Simulation summary

| Crystal | Case | Theory | Volume per cation site [Å³] | Axial ratio c/a |
|---|---|---|---|---|
| layered hexagonal (held flat) GaN with Ca on 12.5% of the cation sites and Hf on 12.5% of the cation sites | stress-free, one quasi-random Ga36Ca6Hf6N48 cell | r2SCAN+rVV10 | 24.04 | 1.358 |